- Al2SbAs in P-4m2, Cr at the Al position, an ordered alloy: r2SCAN+rVV10 shortest Cr–As bond length, q = +1 2.45 Å, Δr(Cr) from the lattice site, q = +1 0.18 Å, shortest Cr–As bond length, q = 0 2.47 Å, Δr(Cr) from the lattice site, q = 0 0.27 Å, shortest Cr–As bond length, q = -1 2.52 Å, Δr(Cr) from the lattice site, q = -1 0.16 Å